DFT results

formula, case, method, remark, C-O separation at the saddle point for the dissociating bond [Å], "imaginary frequency of the transition state (magnitude, rigid slab) [cm⁻¹]", net atomic Bader charges summed over the adsorbate in the transition state [e], zero-point energy correction to the forward activation energy [eV]
*CH2C(O)CHC(O)O → *CH2C(O)CHCO + *O over Pt(111), -, rev-vdW-DF2, -, 1.81, 361, -0.79, -0.09
reaction HCOOH* → HCO* + OH* on Ru(10-15) precovered with 2.4 Me-amd per nm², "1.69 nm² cell, Me-amd: N,N'-dimethylacetamidinate", rev-vdW-DF2, -, 2.04, 206, -0.86, -0.06
the reaction CH3CO* → CH3C* + O* on Al-terminated NiAl(100), -, rev-vdW-DF2, -, 2.20, 279, -2.58, -0.05
"loss of one O atom from adsorbed HCHO to the Mo(110) surface, leaving CH2* and O*, at a chlorine precoverage of 8.9 atoms per nm²", supercell area of 1.12 nm², rev-vdW-DF2, "the layer rearranges into a higher form than its reference, and a lower one may exist", 1.82, 510, -1.09, -0.06
"CH3C(O)CHC(CH2)O* → CH3CCHC(CH2)O* + O* on η2-CuAl(001) (Al/Cu-terminated, axis convention b < c < a)", -, rev-vdW-DF2, -, 1.85, 231, -2.98, -0.09